formula	symmetry	case	functional	remark	substitution energy [eV]
In4Te2SeS	R3m, rhombohedral	aluminum on the indium site (Al_In) (site 1 of 4), 1 out of 16	vdW-DF3-opt2	doubtful: it includes the strain energy of another functional's geometry	-0.27
MoWSeTe3	Pmm2, orthorhombic	antimony on the tellurium site (Sb_Te) (site 1 of 3), 1 out of 12	rVV10	-	1.11
Al5P4Sb	Cm	Zn substituting for Al (site 5 of 5), 1 in 25	PET-OMAD-S (machine-learned potential)	-	0.50
Mo3WS6Te2	P3m1, trigonal	chromium on the molybdenum site (Cr_Mo) (site 1 of 3), 1 out of 9	r²SCAN	doubtful: it includes the strain energy of another functional's geometry	1.35
CuMoTiZr	F-43m, cubic	hafnium on the titanium site (Hf_Ti), 1 out of 8	GGA-PBEsol	-	0.02
MoWNbTa	Cmm2, orthorhombic	zirconium on the tantalum site (Zr_Ta), 1 out of 9	r²SCAN	-	0.81
BiHfMg	I4/mmm, tetragonal	titanium on the hafnium site (Ti_Hf), 1 out of 10	GGA-PBEsol	-	0.09
Pb3S2Se	C2/c, monoclinic	antimony on the selenium site (Sb_Se), 1 out of 6	HSE	doubtful	2.16